Crystal, Space group, System, Method, Remark, Result
HZO (HfZrO4), #7, "Co_Hf, polar orthorhombic phase, Hf and Zr in alternate (001) planes, charge -3, spin 1, about C1 symmetry, nucleus: O with 1 Hf at 2.08 Å, 2 Zr at 2.11 to 2.17 Å and 1 Co at 2.35 Å, 2.35 Å from the atom with the most spin", PBEsol on HSE06 geometries, -, isotropic ¹⁷O hyperfine constant A_iso -12.6 MHz; anisotropic ¹⁷O hyperfine coupling constant b (A∥ = a + 2b) -2.77 MHz; ¹⁷O quadrupole coupling constant 0.99 MHz; site spin magnetisation (Voronoi-cell integration) 0.025 electrons
monoclinic hafnium oxide, #14, "Y_Hf-Zr_Hf pair, charge 0, spin 1/2, about C1 symmetry, nucleus: O with 3 Hf at 2.04 to 2.16 Å, 2.74 Å from the atom with the most spin", HSE06, -, isotropic ¹⁷O hyperfine constant A_iso -10.9 MHz; anisotropic ¹⁷O hyperfine coupling constant b (A∥ = a + 2b) -10.9 MHz; ¹⁷O quadrupole coupling constant -1.37 MHz; EFG asymmetry parameter η 0.81; site spin magnetisation (Voronoi-cell integration) 0.062 electrons; s-orbital spin population in the atom's PAW sphere 0.002 electrons
monoclinic ZrO2, P21/c, "C on O's site next to Ta on Zr's site, charge 0, spin 1/2, on the O site with 4 Zr at a mean 2.21 Å, about C1 symmetry, nucleus: O with 4 Zr at 2.15 to 2.27 Å, 2.76 Å from the atom with the most spin", PBEsol on HSE06 geometries, this charge is never the stable one, isotropic ¹⁷O hyperfine constant A_iso -3.74 MHz; anisotropic ¹⁷O hyperfine coupling constant b (A∥ = a + 2b) -3.91 MHz; ¹⁷O quadrupole coupling constant -0.66 MHz; site spin magnetisation (Voronoi-cell integration) 0.025 electrons
magnesium oxide (MgO), #225, "Li_Mg-V_Mg pair, charge -1, spin 1, about C2v symmetry, nucleus: O with 5 Mg at 2.02 to 2.07 Å, 3.06 Å from the atom with the most spin, mean of 2 alike", r²SCAN on HSE06 geometries, in a test radical the isotropic part was over 25% off the all-electron value, isotropic ¹⁷O hyperfine constant A_iso -6.81 MHz; anisotropic ¹⁷O hyperfine coupling constant b (A∥ = a + 2b) -7.40 MHz
zinc blende gallium phosphide, #216, "Cd_Ga-O_P pair, charge -1, spin 1/2, about C3v symmetry, nucleus: O with 3 Ga at 2.05 Å and 1 Cd at 2.43 Å, part of the defect, 2.05 Å from the atom with the most spin", r²SCAN on HSE06 geometries, this charge is never the stable one; probably depends on the cell's size; in a test radical the isotropic part was over 25% off the all-electron value, isotropic ¹⁷O hyperfine constant A_iso -376 MHz; anisotropic ¹⁷O hyperfine coupling constant b (A∥ = a + 2b) -1.21 MHz
rutile germanium dioxide, -, "As_Ge-V_Ge pair, charge -2, spin 1/2, about C1 symmetry, nucleus: O with 2 Ge at 1.77 Å, 2.78 Å from the atom with the most spin", PBEsol on HSE06 geometries, -, isotropic ¹⁷O hyperfine constant A_iso -5.03 MHz; anisotropic ¹⁷O hyperfine coupling constant b (A∥ = a + 2b) -8.07 MHz; site spin magnetisation (Voronoi-cell integration) 0.052 electrons
hafnon (hafnium silicate), -, "Mn_Hf, charge +1, spin 2, about Cs symmetry, nucleus: O with 1 Si at 1.57 Å and 1 Hf at 2.07 Å, 2.74 Å from the atom with the most spin", HSE06, the ground state is unsure, isotropic ¹⁷O hyperfine constant A_iso -5.65 MHz; anisotropic ¹⁷O hyperfine coupling constant b (A∥ = a + 2b) -5.50 MHz; ¹⁷O quadrupole coupling constant 3.35 MHz; EFG asymmetry parameter η 0.85; site spin magnetisation (Voronoi-cell integration) 0.125 electrons; s-orbital spin population in the atom's PAW sphere 0.004 electrons
hexagonal La2O3, P-3m1, "N on O's site next to Si on La's site, charge +1, spin 1/2, on the O site with 6 La at a mean 2.73 Å, about Cs symmetry, nucleus: O with 4 La at 2.35 to 2.49 Å, 4.73 Å from the atom with the most spin", PBEsol on HSE06 geometries, this charge is never the stable one, isotropic ¹⁷O hyperfine constant A_iso -8.61 MHz; anisotropic ¹⁷O hyperfine coupling constant b (A∥ = a + 2b) -4.88 MHz; ¹⁷O quadrupole coupling constant -0.62 MHz; site spin magnetisation (Voronoi-cell integration) 0.032 electrons
monoclinic gallium oxide, -, "C_i, charge +1, spin 1/2, about C1 symmetry, nucleus: O with 1 C at 1.34 Å and 2 Ga at 1.93 to 2.05 Å, 1.34 Å from the atom with the most spin", HSE06, this charge is never the stable one, isotropic ¹⁷O hyperfine constant A_iso -5.52 MHz; anisotropic ¹⁷O hyperfine coupling constant b (A∥ = a + 2b) -14.3 MHz; site spin magnetisation (Voronoi-cell integration) 0.077 electrons; s-orbital spin population in the atom's PAW sphere 0.001 electrons; Np↑ − Np↓ in the atom's PAW sphere 0.047 electrons
alpha-Al2O3, R-3c, "Cl on O's site next to Ga on Al's site, charge 0, spin 1/2, about C1 symmetry, nucleus: O with 3 Al at 1.83 to 1.93 Å and 1 Ga at 1.98 Å, 1.98 Å from the atom with the most spin", PBEsol on HSE06 geometries, this charge is never the stable one, isotropic ¹⁷O hyperfine constant A_iso -122 MHz; anisotropic ¹⁷O hyperfine coupling constant b (A∥ = a + 2b) -15.7 MHz; site spin magnetisation (Voronoi-cell integration) 0.103 electrons
cubic Y2O3, Ia-3, "Ca on Y's site next to Si on Y's site, charge -1, spin 1/2, on the Y site with 6 O at a mean 2.28 Å and the Y site with 6 O at a mean 2.28 Å, about C1 symmetry, nucleus: O with 4 Y at 2.22 to 2.37 Å, 2.37 Å from the atom with the most spin", HSE06, this charge is never the stable one, isotropic ¹⁷O hyperfine constant A_iso -17.1 MHz; anisotropic ¹⁷O hyperfine coupling constant b (A∥ = a + 2b) -3.08 MHz; ¹⁷O quadrupole coupling constant -0.92 MHz; EFG asymmetry parameter η 0.42; site spin magnetisation (Voronoi-cell integration) 0.060 electrons; s-orbital spin population in the atom's PAW sphere 0.002 electrons
alpha-quartz silica, -, "Ga_Si-P_Si pair, charge +1, spin 1/2, about C1 symmetry, nucleus: O with 2 Si at 1.59 to 1.64 Å, 2.59 Å from the atom with the most spin", r²SCAN on HSE06 geometries, "HSE06, which gave the structure, may spread the hole too far; in a test radical the isotropic part was over 25% off the all-electron value", isotropic ¹⁷O hyperfine constant A_iso -3.52 MHz; anisotropic ¹⁷O hyperfine coupling constant b (A∥ = a + 2b) -8.25 MHz
rutile (titanium dioxide), -, "Pd_Ti, charge -1, spin 1/2, about D2h symmetry, nucleus: O with 3 Ti at 1.94 to 1.96 Å, 4.56 Å from the atom with the most spin, mean of 2 alike", r²SCAN on HSE06 geometries, in a test radical the isotropic part was over 25% off the all-electron value, isotropic ¹⁷O hyperfine constant A_iso -2.97 MHz; anisotropic ¹⁷O hyperfine coupling constant b (A∥ = a + 2b) -1.08 MHz
zincite (ZnO), -, "Tc on Zn's site, charge +2, spin 1/2, about Cs symmetry, nucleus: O with 3 Zn at 1.95 to 1.97 Å and 1 Tc at 2.15 Å, 2.15 Å from the atom with the most spin", HSE06, "the ground state is unsure; rough, as it's sensitive to the k-mesh", isotropic ¹⁷O hyperfine constant A_iso 2.04 MHz; anisotropic ¹⁷O hyperfine coupling constant b (A∥ = a + 2b) -1.93 MHz
4H-silicon carbide, #186, "Al_Si-O_C pair, 4H polytype, charge 0, spin 1/2, on the hexagonal site of C and the quasi-cubic site of Si, about C1 symmetry, nucleus: O with 2 Si at 1.77 to 1.78 Å and 1 Al at 1.94 Å, part of the defect, 2.58 Å from the atom with the most spin", DD-PBE0 on HSE06 geometries, -, isotropic ¹⁷O hyperfine constant A_iso -167 MHz; anisotropic ¹⁷O hyperfine coupling constant b (A∥ = a + 2b) -8.74 MHz; ¹⁷O quadrupole coupling constant 4.70 MHz; site spin magnetisation (Voronoi-cell integration) 0.102 electrons
tetragonal strontium titanate, -, "F_O-Mg_Ti pair, charge 0, spin 1/2, on the O site with 4 Sr and 2 Ti at a mean 2.49 Å, about C1 symmetry, nucleus: O with 1 Ti at 2.02 Å, 1 Mg at 2.04 Å and 3 Sr at 2.72 to 2.83 Å, with the most spin", PBEsol on HSE06 geometries, this charge is never the stable one; some of the distortion may be the host's own, isotropic ¹⁷O hyperfine constant A_iso -15.1 MHz; anisotropic ¹⁷O hyperfine coupling constant b (A∥ = a + 2b) -62.0 MHz; ¹⁷O quadrupole coupling constant -6.89 MHz; site spin magnetisation (Voronoi-cell integration) 0.427 electrons
bixbyite indium oxide, #206, "Hg_In, charge 0, spin 1/2, on the In site with 6 O at a mean 2.19 Å, about C2 symmetry, nucleus: O with 1 Hg at 2.13 Å and 3 In at 2.19 to 2.23 Å, with the most spin, mean of 2 alike", PBEsol on HSE06 geometries, -, isotropic ¹⁷O hyperfine constant A_iso -32.4 MHz; anisotropic ¹⁷O hyperfine coupling constant b (A∥ = a + 2b) -29.2 MHz; ¹⁷O quadrupole coupling constant -4.79 MHz; site spin magnetisation (Voronoi-cell integration) 0.182 electrons